Simulation summary

Task: estimate the PW91 result for ordered NaTa0.5Nb0.5O3 (space group P4/mmm, No. 123).
Answer: calculated energy gap 1.94 eV